{"compound": "amorphous InGaZnO4", "system": "Ga atom (bonded to 4 O; to 5 O without the defect; 2.02 Å from the defect) at an O vacancy holding one H (charge +1; as H on metal; the missing O was bonded to 1 In, 1 Ga and 2 Zn; nearest metals Ga at 2.0 Å, Zn at 2.2 Å, Zn at 2.4 Å, In at 3.0 Å and Ga at 3.1 Å)", "method": "LAK on r2SCAN geometries", "remark": "such values missed their lab check; a learned potential made the glass", "gallium-71 quadrupolar coupling C_Q [MHz]": 32.2}